- ClF<sub>3</sub> adsorbed on the clean, buckled-dimer Si(100)-p(2×2) surface, coverage 0.85 per nm², reacted: split into Cl (on Si) and 3 × F (on Si), 3 Cl-F bonds opened: HSE06-D3//r2SCAN+rVV10 (remark: the same calculation in r2SCAN+rVV10 missed its lab check) reactive adsorption energy relative to the gas-phase molecule (negative = exothermic) -14.98 eV
- HNEtMe adsorbed on α-cristobalite SiO2(101) with 4.9 single silanols per nm², coverage 0.61 per nm², reacted: C3H10N (with H from the surface, unbound): r2SCAN+rVV10 (remark: this method missed its lab check; other products may be lower) reactive adsorption energy relative to the gas-phase molecule (negative = exothermic) -1.02 eV
- trisilylamine adsorbed on bare monoclinic HfO2(-111), coverage 0.76 per nm², reacted: split into SiH3 (on O) and Si2NH6 (on Hf), 1 Si-N bond opened: rev-vdW-DF2//r2SCAN+rVV10 (remark: not checked against measurements; other products may be lower) reactive adsorption energy relative to the gas-phase molecule (negative = exothermic) -2.24 eV
- trisilylamine adsorbed on bare α-Al2O3(0001), coverage 0.73 per nm², reacted: split into Si3NH8 (on Al and O) and H (on Al), 1 Si-H bond opened: ωB97M-V//r2SCAN+rVV10 (remark: not checked against measurements; other products may be lower) reactive adsorption energy relative to the gas-phase molecule (negative = exothermic) -2.59 eV
- HfI4 adsorbed on amorphous Si3N4 with 4.3 NH2 and 4.3 NH per nm², coverage 0.86 per nm², reacted: split into HfI3 (on N) and I (on Si), 1 Hf-I bond opened: ωB97M-V//r2SCAN+rVV10 (remark: not checked against measurements; one small patch, and a learned potential made the glass; the surface is metastable, as it has a lower form; other products may be lower) reactive adsorption energy relative to the gas-phase molecule (negative = exothermic) -2.44 eV
- NH adsorbed on Si0.5Ge0.5(100)-(2×1), with one H on each dimer atom, coverage 0.82 per nm², reacted: NH2 (with H from the surface, on Si): HSE06-D3//r2SCAN+rVV10 (remark: not checked against measurements; one random arrangement of the alloy; other products may be lower) reactive adsorption energy relative to the gas-phase molecule (negative = exothermic) -4.77 eV